Ba2YTaO6 (barium yttrium tantalate) in #87, substitutional W impurity at the Ta site (WTa), in the growth that favours it most | r²SCAN with HSE06 band edges (remark: further charges may be stable) | defect formation energy E^f for a mid-gap Fermi level -1.17 eV
La2CuAu in #31 | r²SCAN | Vzz(Au) -23.1 ×10²¹ V/m² | EFG asymmetry parameter η at the Au site 0.38
anatase titanium dioxide in #141, interstitial Au atom (Au_i) | r²SCAN with HSE06 band edges (remark: further charges may be stable) | classical barrier height Eb for nonradiative h⁺ capture at q = +1 0.37 eV
Ba8Pt3S in #166 | r²SCAN+rVV10 | density of states at the Fermi level 0.62 per eV per atom